Simulation summary

reaction Mo((CH3)3CN)2Cl2(g) → Mo(s) + 2 CH3C(CH2)CH3(g) + Cl2(g) + H2(g) + N2(g) | optB88-vdW//rev-vdW-DF2 (remark: this method missed its lab check, putting depositions too far uphill) | reaction energy (electronic): 4.78 eV | reaction Gibbs energy at 200 °C with all gaseous species at partial pressures of 1 bar: 1.56 eV | reaction Gibbs energy at 300 °C with all gaseous species at partial pressures of 1 bar: 0.98 eV | reaction Gibbs energy at 400 °C with all gaseous species at partial pressures of 1 bar: 0.40 eV
reaction Ru(EtCp)2(g) + 7 N2H4(g) → Ru(s) + 14 HCN(g) + 16 H2(g) | RPBE//rev-vdW-DF2 (remark: this method missed its lab check, putting depositions too far uphill) | reaction energy (electronic): 14.73 eV | reaction Gibbs energy at 200 °C with all gaseous species at partial pressures of 1 bar: -4.57 eV | reaction Gibbs energy at 300 °C with all gaseous species at partial pressures of 1 bar: -7.67 eV | reaction Gibbs energy at 400 °C with all gaseous species at partial pressures of 1 bar: -10.82 eV